Simulation summary

1. CsNaZnS2 (cesium sodium zinc sulfide) [C2/c], uniaxially strained by +1.5% along [100]: HSE06 a 7.970 angstrom, unit cell dimension b 12.12 angstrom, c lattice constant 6.477 angstrom, ρ 3.536 g/cm3, average nearest-neighbor distance 2.682 angstrom, minimum first-shell distance around S 2.375 angstrom